Formula, Space group, System, Theory, Remark, Result
tetragonal AlRh₂Ta, "I4/mmm, no. 139", "point defect Al(Rh)×, cell size N_atoms = 32", SCAN, -, density of states within about 0.4 eV of the Fermi level 0.493 states/eV per atom
monoclinic AlGa₃In₄P₈, "Pm, no. 6", "point defect V(In)× (site 1 of 4), cell size N_atoms = 32", DFT (PBEsol), doubtful, net spin moment of the cell 0.953 μB